First-principles data

Compound	Symmetry	Case	Method	CBM depth below vacuum [eV]
As2Se3	P21/c	sheet, 2 layers	PBE+D3(BJ)	3.98
Ga2Al2P3Cl3	C2	(100) surface, 15.4 Å film	PBEsol	4.37
ordered PbS₀.₈Se₀.₂	No. 12	(010) face, film 8.6 angstroms in thickness	RPBE	3.15
TlAlPAs	No. 6	(010) face, film 18.7 angstroms in thickness	HSE06+D3(BJ)	4.20